* strontium platinum tin germanide SrPtSn2Ge (#107): DFT-r2SCAN N(E) within ~0.4 eV of E_F 0.277 states/eV per atom
* nickel zinc germanide Ni2Zn2Ge (#164): DFT-PBEsol elastic stiffness coefficient c33 238.3 GPa, elastic stiffness coefficient c44 56.43 GPa, Poisson's ratio (Hill) 0.313, polycrystalline longitudinal sound velocity 5.261 km/s, shear sound speed (polycrystalline) 2.746 km/s, Debye temperature from elastic wave velocities 385.9 K
* ordered CuCNSe0.5S0.5 (#156), 1 + 1 superlattice: B1WC calculated band-gap energy 2.98 eV
* magnesium hafnium niobium carbide MgHfNbC (#13), 2 + 2 superlattice: DFT-PBEsol E_form -0.41 eV/atom
* V4C2SnGe (P-6m2), 1 + 1 superlattice: DFT-HSE06 (remark: doubtful: it includes the strain energy of another functional's geometry) E_form -0.50 eV/atom
* AcHClI (#160): rVV10 E_form -1.81 eV/atom
* rock-salt PbSe (Fm-3m): DFT-PBEsol polycrystalline shear modulus in the Voigt-Reuss-Hill approximation 30.33 GPa, isotropic Young's modulus in the Voigt–Reuss–Hill (VRH) scheme 76.61 GPa, elastic stiffness coefficient c11 138.4 GPa, elastic stiffness coefficient c12 11.63 GPa, elastic stiffness coefficient c44 17.60 GPa, Poisson's ratio (Hill) 0.263 [expt.: shear modulus = 25.4 GPa, Young's modulus = 64.8 GPa, C11 = 117.8 GPa (cubic, single crystal, 298 K), C12 = 19.8 GPa (rock salt, 195.8 K), C44 = 15.91 GPa (298 K), Poisson's ratio = 0.29 (300 K, ultrasonic pulse-echo)]
* Nb2GaC (R3m): LAK (remark: doubtful: it includes the strain energy of another functional's geometry) E_form -0.54 eV/atom